DFT results

r²SCAN predicts that VTi2Sb (Ama2, orthorhombic) has a volume of 16.9 Å³/atom.

rev-vdW-DF2 predicts that Hg3ICl (I4mm, tetragonal) has a volume of 37.8 Å³/atom.

r²SCAN gives RhNaAs (P4/nmm, tetragonal) a volume of 18.9 Å³/atom.

r²SCAN gives Rh4MgNd (F-43m, cubic) a volume of 17.2 Å³/atom.

r²SCAN predicts that CuMgC2O6 (P-1, triclinic) has a volume of 9.3 Å³/atom.

HSEsol gives La2BrCl2 (P-3m1, trigonal) a volume of 33.2 Å³/atom.

r²SCAN gives Y4SrBa2O9 (R32, rhombohedral) a volume of 16.7 Å³/atom.

r²SCAN+U gives MgMnC2O6 (R32, rhombohedral) a volume of 9.8 Å³/atom.

r²SCAN gives RhAsSe (P2_13, cubic) a volume of 17.7 Å³/atom.

r²SCAN gives Na2ZnH4 (P21/m) a volume of 13.0 Å³/atom.

HSE06 predicts that BaLiSF (R-3m, rhombohedral) has a volume of 21.6 Å³/atom.

PBE gives LaGeI (P-3m1, trigonal) a volume of 35.8 Å³/atom.